1. Cu(111) with an adatom, added Cu atom (originally bonded to 3 Cu) carrying 1 Cl and 1 PEt3, 1.37 nm² cell: r2SCAN+rVV10 net Bader charge on the Cu atom 0.27 e, Q_Bader(ligands, total) -0.37 e, outward relaxation of the Cu atom 0.11 Å, shortest Cu–surface bond length 2.44 Å, number of surface atoms still bonded to the Cu atom 3
2. wurtzite cadmium selenide (P6_3mc, no. 186), Cu interstitial defect: r2SCAN+rVV10 Bader charge of the Cu atom in charge state +1 0.35 e
3. CuCl2(001) slab, top Cu atom (originally bonded to 4 Cl) carrying 1 I (the surface has 1 Cl fewer), 1.67 nm^2 surface supercell: r2SCAN+rVV10 (remark: a lower magnetic state may exist) net Bader charge on the Cu atom 0.91 e, outward relaxation of the Cu atom 0.12 Å, shortest Cu–surface bond length 2.26 Å, number of surface atoms still bonded to the Cu atom 3